{"compound": "ScCo2SiB", "space_group": "I4mm", "method": "DFT-r2SCAN", "remark": "metallic, and in good metals electrons carry most of the heat", "electronic thermal conductivity by Wiedemann Franz at 300 K [W/(m K)]": 72, "bulk over shear modulus": 1.51, "longitudinal sound speed [km/s]": 7.88, "transverse sound speed [km/s]": 4.67, "mean sound speed [km/s]": 5.18, "Debye temperature [K]": 681, "minimum lattice thermal conductivity [W/(m K)]": 1.9}
{"compound": "Mg4RhPdGe2", "space_group": "P-6m2, hexagonal", "method": "DFT-r2SCAN", "volume [Å³ per atom]": 18}
{"compound": "Ca8Ag2Ga", "space_group": "Cm, monoclinic", "method": "DFT-r2SCAN", "resistivity times mean free path along worst axis [×10⁻¹⁶ Ω m²]": 51.1, "spin polarisation of current [%]": 27}
{"compound": "Na6Co(SO4)4·4H2O", "space_group": "P-1, triclinic", "method": "r²SCAN+U shifted to the HSE06 gap", "refractive index at long wavelengths": 1.53, "electronic permittivity": 2.36, "refractive index at 589 nm": 1.54, "birefringence at long wavelengths": 0.026, "birefringence at 589 nm": 0.027, "Abbe number": 79}